Calculated properties

r2SCAN run on La2Cu3ZnGa4 (#115) finished: quadrupole coupling size (Zn) = 7.22 MHz, highest NQR line (Zn) = 2.17 MHz
r2SCAN run on Tl2SeO4 (#62) finished: mean Bader charge (Tl) = 0.84 e, mean Bader charge (Se) = 2.91 e, mean Bader charge (O) = -1.15 e
r²SCAN+rVV10 run on SrRhPdBi2 (P21/m) finished: mean Bader basin volume (Sr) = 20.2 Å³, mean Bader basin volume (Rh) = 22.6 Å³, mean Bader basin volume (Pd) = 24.4 Å³, mean Bader basin volume (Bi) = 27.9 Å³
HSE06 run on Ba2CdBiSb (#36) finished: calculated band gap = 0.77 eV
r2SCAN run on Hf3VRh2 (P4/mmm) finished: elastic constant (C11) = 218 GPa, elastic constant (C12) = 145 GPa, elastic constant (C13) = 112 GPa, elastic constant (C33) = 264 GPa, elastic constant (C44) = 56.9 GPa, elastic constant (C66) = 70.5 GPa
r2SCAN run on Dy2TmN3 (#164) finished: nearest neighbours (Tm–N) = 2.41 Å, nearest neighbours (Dy–N) = 2.44 Å
r²SCAN+rVV10 run on ZnInAlTeSe3 (#1) finished: volume = 26.9 Å³ per atom
r2SCAN run on Hf2CSe MAX phase finished: states at Fermi level with spin-orbit coupling = 0.15 per eV per atom